PBE0-D3(BJ) on r2SCAN+rVV10 geometries run on a-SiC:H with 42 at.% H (modeled as Si40C44H60), reaction Si-CH3 + H2S → Si-SH + CH4 of one molecule with one Si-CH3 bond, single reactive Si–C bond (1.87 Å, chosen for low TS energy), attacked Si coordinated to 1 H and 3 C, leaving C coordinated to 3 H and 1 Si, making 107°, 112° and 114° with the bond (remark: barely checked against measurements; the glass is a bond-switching model; probably about 0.2 eV too low, to judge by coupled cluster on molecules) finished: relative TS energy ΔETS (w.r.t. the gas-phase reactant and guest-free glass) = 1.83 eV, activation energy relative to the molecule's lowest-energy state next to the bond = 1.98 eV
harmonic transition-state theory on RPBE//rev-vdW-DF2 run on reaction Al(Me-amd)* → Al* + Me-amd* on Al/Cu-terminated θ-CuAl2(101), Me-amd: N,N'-dimethylacetamidinate finished: log10 of the forward rate coefficient in s⁻¹ at 200 °C = 3.4, log10 of the forward rate coefficient in s⁻¹ at 300 °C = 4.9, log10 of the forward rate coefficient in s⁻¹ at 400 °C = 6.0, 300 °C reverse rate constant per site at unit coverages, log10(k/s⁻¹) = 7.1
PBEsol at r2SCAN's lattice run on theta-alumina, hydrogen interstitial defect (H_{i}), charge state +1, Cs symmetry finished: H-O bond distance at the defect site = 0.992 angstrom, H...O separation between the hydrogen of the defect and the closest acceptor it points towards = 2.117 angstrom
PBEsol on HSE06 geometries run on SiO2-on-Si3N4 structure, N dangling bond (backed by two Si) (charge 0; spin moment 1 μB; 4.4 Å into the amorphous Si3N4 from the interface; nearest its centre are N at 0.0 Å, Si at 1.7 Å and Si at 1.7 Å) in a stack (remark: atoms' shifts narrowly missed their lab check; one small model of the interface) finished: initial-state N 1s BE shift due to the defect for the atom with the lower of 2 distinct values 2.9 Å from its center = -0.26 eV, average initial-state N 1s BE shift due to the defect for the 2 atoms in the higher-valued of 2 groups 2.9 Å from its center = -0.11 eV, initial-state shift in the 2p binding energy of one silicon atom caused by the defect centered 2.9 Å away = -0.12 eV, initial-state shift in the 1s binding energy of one nitrogen atom caused by the defect centered 3.0 Å away = 0.21 eV, initial-state shift in the 1s binding energy of one nitrogen atom caused by the defect centered 3.1 Å away = 0.00 eV, defect-induced N 1s core-level binding energy shift (initial-state approximation, mean of 2 atoms at 3.2 Å from the defect centre) = 0.07 eV
RPBE//r2SCAN+rVV10 run on GaF3(01-12) at its fivefold site, reaction Ga(OH)2* + F* + H2O(g) → Ga(OH)3* + HF(g) at a top Ga atom (originally bonded to 5 F), 2.01 nm² cell (remark: not checked against measurements) finished: reaction energy for uptake of the ligand = 0.28 eV
HISS run on interstitial O in amorphous In-Zn oxide (In:Zn = 1:2) (remark: a learned potential made the glass; not checked against measurements, and a related check on crystals missed) finished: site-to-site spread (1σ) in the (0/-2) defect level position above Ev = 0.24 eV
transition-state theory on rev-vdW-DF2//r2SCAN+rVV10 run on hydroxylated rutile SnO2(110) with 4.7 terminal and 4.7 bridging OH groups per nm², reaction O-SnMe3* + H2O → O-SnMe2(OH)* + CH4 (co-reactant's ligand exchange; following O-H* + SnMe4 → O-SnMe3* + CH4; the grafted Sn is bonded to one O of the surface), 1.29 nm² supercell (remark: r2SCAN+rVV10 missed its lab check on barriers; other bonds change too; sensitive to the slab's thickness) finished: log10 r (r in s⁻¹ per free site), from the gas phase at 1 Torr and 100 °C = -8.7, log10 r (r in s⁻¹ per free site), from the gas phase at 1 Torr and 200 °C = -6.6, log10 r (r in s⁻¹ per free site), from the gas phase at 1 Torr and 300 °C = -5.2, log10 r (r in s⁻¹ per free site), from the gas phase at 1 Torr and 400 °C = -4.3, log10 k_ads→TS (k in s⁻¹) at 100 °C = -6.3, log10 k_ads→TS (k in s⁻¹) at 200 °C = -2.5
HSE06 hybrid DFT run on P on Si's site with added H near the interface of HfO2 on Si(001), 3.1 Å into the Si from interface 1, the upper (001) face of Si against HfO2 (remark: one site in one model; a metastable level; its depth differs with its charge; this method missed its lab check) finished: Fermi energy relative to the Si VBM at which charge states +1 and 0 are equally stable = 0.08 eV
r2SCAN-D4//ωB97X-D3(BJ) run on the reactant complex of the gas-phase reaction MoO2(acac)2 + cyclo[NHSiH2NHSiH2] → MoO(cyclo[NSiH2NHSiH2])(acac)2(OH), singlet; second reactant: a molecular model of a silazane ring of two Si; surface modeled: silicon nitride; acac: acetylacetonate (remark: not checked against measurements; a structure keeps a stray imaginary mode) finished: 298 K enthalpy referenced to the isolated reactants = -32.7 kJ/mol
PBEsol on r2SCAN geometries run on adsorbate-free MgO(100), recoil ejection of Mg from the surface, velocity given to the Mg atom at 25° from the outward normal, random unshadowed azimuth, Mg-O bonds to the surface: 5, 0.04 Å beneath the highest atom, 1.41 nm² cell, T = 0 K (remark: not checked against measurements) finished: energy required to fully detach neutral Mg without re-optimisation of any atomic positions = 10.57 eV
LAK on r2SCAN geometries run on amorphous In-Ga-Zn oxide (In:Ga:Zn = 2:1:1), H on metal at interstitial H (charge -1) (remark: such values missed their lab check, which had only other elements; a learned potential made the glass; some sites aren't minima in HSE06; some sites include a lasting rearrangement of the glass; most sites probably have a lower form) finished: size of the quadrupole coupling C_Q of ²H, mean over the 6 sites where it's bonded to 1 In and 1 Ga = 0.055 MHz
harmonic transition-state theory on RPBE//rev-vdW-DF2 run on cyclo[CCCCHCH]* ⟶ CCHCHCC* on Ti5Si3(0001) with mixed Si/Ti termination (remark: the program warned about an electronic state) finished: log10 of the forward rate coefficient in s⁻¹ at 200 °C = -0.5, log10 of the forward rate coefficient in s⁻¹ at 300 °C = 1.9, log10 of the forward rate coefficient in s⁻¹ at 400 °C = 3.7, common logarithm of the rate constant of the back reaction in s⁻¹ at 300 °C = 8.9
r2SCAN meta-GGA run on interstitial Zn in amorphous W64B20N16, geometry-optimized from the largest cavities, site average (remark: this method missed its lab check; a learned potential made the glass; single hops understate the barrier to diffusion) finished: minimum single-hop barrier = 2.07 eV, saddle-point solution energy of the lowest-barrier hop vs. bulk Zn = 3.11 eV
LAK on r2SCAN geometries run on In-Ga-Zn oxide (amorphous, 2:1:2 metal atomic ratio), Ga atom (bonded to 4 O; 3.94 Å from the defect) at an O vacancy holding one H (charge +1; as H on metal; the missing O was bonded to 2 In and 1 Zn; nearest metals In at 2.0 Å, Zn at 2.1 Å, In at 2.1 Å, Zn at 2.9 Å and Ga at 3.6 Å) (remark: such values missed their lab check; a learned potential made the glass) finished: gallium-71 quadrupolar coupling C_Q = -17.4 MHz
HSE06 on r2SCAN geometries run on amorphous InZnO_x (In/Zn = 2/1), O atom (bonded to 1 In and 2 Zn; 3.54 Å from the defect) at interstitial H (charge -1; as a hydroxyl; nearest metals In at 2.2 Å, In at 2.5 Å, Zn at 2.5 Å, In at 2.9 Å and Zn at 3.2 Å) (remark: such values missed their lab check; a learned potential made the glass; it may ionize in a larger cell; metals trap two of the electrons, and in HSE06 such forms are almost never as stable as charge +1) finished: ¹⁷O quadrupole coupling constant (C_Q) = 2.57 MHz
PBEsol on HSE06 geometries run on m-hafnium oxide, nitrogen-tantalum pair (N_{i}–Ta_{Hf}), charge -3, spin 1/2, about C1 symmetry, nucleus: Ta with 6 O at 1.98 to 2.33 Å and 1 N at 2.10 Å, part of the defect and with the most spin (remark: transition-metal guests' couplings missed their lab check; much of the isotropic part may be the PAW potential's error; the PAW potential made test molecules' isotropic parts too large; the orbital term is left out, and may be large; the isotropic part lacks core polarization) finished: Fermi contact term of the ¹⁸¹Ta hyperfine coupling = -178 MHz
r2SCAN molecular dynamics run on initially clean Si(100)-p(2×2) (asymmetric dimers) with 10.2 H/nm² added, recoil ejection of H from the surface, one trajectory with 3.694 eV imparted along the outward normal to the topmost atom, H, held to the surface by 1 H-Si bond, 1.18 nm² surface cell at 0 K finished: H height change z(2.14 fs) − z(0) = 0.53 angstrom, H height change z(4.94 fs) − z(0) = 1.05 angstrom, H height change z(9.15 fs) − z(0) = 1.56 angstrom, H height change z(15.17 fs) − z(0) = 2.06 angstrom
r2SCAN-D4/SMD//B3LYP-D4 run on splitting of the silicon–nitrogen bond of Si(OH)2-NH in the Si(OH)2NH(SiH2NH) ring, a molecular model of silicon nitride, on reaction with HF in water, microsolvated by 3 additional H2O, c(etchant) = 1 mol/L, direct path without an adduct (remark: this method missed its lab check; ωB97M-V's Si-N barriers are far below those from measured etch rates) finished: maximum Gibbs energy rise from the reactants or any minimum to a later transition state at 25 °C = 18.7 kJ/mol, log10 of the pseudo-first-order Eyring rate constant per bond in s⁻¹ at 25 °C and 1 mol/L etchant = 9.5
LAK on r2SCAN geometries run on wz-CdS (P6_3mc) with 1.39% Ga substitution on the Cd sublattice, 2.8×10²⁰ cm⁻³, regular array of uncharged dopant atoms, r2SCAN+rVV10-optimized cell of the undoped host, spin-orbit effects omitted (remark: the same calculation in HSE06 missed its lab check) finished: calculated host band gap change from the same number of free electrons alone (jellium countercharge, no dopant atoms) = 0.000 eV, optical gap widening in a charged cell of the undoped host with as many extra electrons and a uniform positive background = 0.715 eV, optical effective mass of the undoped host with the same number of electrons added in a jellium background = 0.317 m_0, unscreened free-carrier plasma energy of the undoped crystal with as many electrons and a uniform neutralising background = 1.10 eV
DFT-LDA run on Ca/Si co-substituted AlN in the layered hexagonal phase, kept flat, with cation-site fractions of 16.7% and 16.7%, respectively, pinned to the wurtzite polymorph's (0001) surface mesh, biaxial in-plane strain of +3%, cation disorder from a single Al32Ca8Si8N48 SQS (remark: not checked against measurements) finished: a-axis lattice constant = 3.257 angstrom, c-axis lattice parameter = 4.358 angstrom
r2SCAN+rVV10//rev-vdW-DF2 run on AlCpCl2 adsorbed on Al/Ru-terminated RuAl(110) (remark: the same calculation in rev-vdW-DF2 missed its lab check on binding energies; an adsorbate's ring lies on the surface, and has nearly left its metal; the slab's lower magnetic state isn't used) finished: harmonic Gibbs free energy of adsorption at 10 Pa and 200 °C = -2.27 eV, harmonic Gibbs free energy of adsorption at 10 Pa and 300 °C = -1.96 eV, harmonic Gibbs free energy of adsorption at 10 Pa and 400 °C = -1.66 eV
r2SCAN+rVV10//rev-vdW-DF2 run on SiH3Cl* dissociation into SiH2Cl* and H* on the Si-terminated (112) surface of tetragonal WSi2 with 8.0 preadsorbed Cl atoms per nm², supercell area of 1.24 nm² (remark: the same calculation in rev-vdW-DF2 missed its lab check on clean surfaces' barriers; the surface itself rearranges; the layer has a lower arrangement that the search missed; the layer rearranges into a higher form than its reference, and a lower one may exist; may include a further rebuilding of the surface) finished: activation energy from the adsorbed reactant = 1.64 eV
transition-state theory on r2SCAN+rVV10 run on amorphous GeS2, reaction Ge-S + H2S → Ge-SH + H-S of one molecule with one Ge-S bond, at one 2.42 Å bond picked for a low product, with the attacked Ge bonded to 2 S, and the leaving S to 2 Ge at an angle of 89° to the bond (remark: not checked against measurements; a learned potential made the glass; leaves out any barrier to the bond's final parting; no tunnelling or back reaction) finished: base-10 logarithm of the ZPE-inclusive rate prefactor in s⁻¹ at 25 °C = 14.9, log₁₀ of the elementary-step rate constant in s⁻¹ once the molecule has reached the bond, at 400 °C = 10.7, reaction rate per bond at 400 °C in equilibrium with a gas reservoir at 1 bar (log10 of the value in s⁻¹) = -1.4, base-10 logarithm of the ZPE-inclusive rate prefactor in s⁻¹ at 400 °C = 14.0, log₁₀ of the elementary-step rate constant in s⁻¹ once the molecule has reached the bond, at 900 °C = 11.9, reaction rate per bond at 900 °C in equilibrium with a gas reservoir at 1 bar (log10 of the value in s⁻¹) = 1.5
optB88-vdW//rev-vdW-DF2 run on the reaction HCOOH* → HCO* + OH* on Ru(10-15) precovered with 1.8 PhEt per nm², 1.69 nm² cell, PhEt: ethylbenzene (remark: the same calculation in rev-vdW-DF2 missed its lab check on clean surfaces' barriers; any barrier to entering the layer is left out) finished: energy of the activated complex relative to the reactant in the gas phase = -1.03 eV